With r2SCAN ΔSCF on r2SCAN+rVV10 geometries, we obtain for a surface Ga atom (bonded to H and 3 O; 1.8 Å below the adsorbate-free surface's top heavy atom) beside reacted SiH4 (split into SiH3 (on O) and H (on Ga)) on clean amorphous InGaZnO4 (adsorbed at an areal density of 0.86/nm²) (remark: its lab check passed, but had no case like this; one small patch, and a learned potential made the glass; other products may be lower) an EB(Ga 2p3/2) − EB(substrate Ga 2p3/2) of 0.02 eV, an initial-state part of BE(Ga 2p3/2) − BE(substrate Ga 2p3/2) of -0.12 eV and a final-state component of the Ga 2p3/2 CLS (referenced to the substrate line) of 0.14 eV.